Computed values

With r2SCAN+rVV10, we obtain for the reaction Nb-O + H2 → Nb-H + H-O of one molecule with one Nb-O bond in amorphous Nb2O5 (at one 1.88 Å bond picked for a low transition state and for a low product, with the attacked Nb bonded to 5 O, and the leaving O to 2 Nb at an angle of 99° to the bond, with the molecule beside it, before it reacts) (remark: a learned potential made the glass) a Bader charge on the attacked Nb atom of 2.71 e, a Bader charge q(O) of the leaving atom of -1.07 e, a Bader charge q of the attacking H from the incoming molecule of 0.03 e and a partial charge (Bader) on the transferred H of -0.01 e.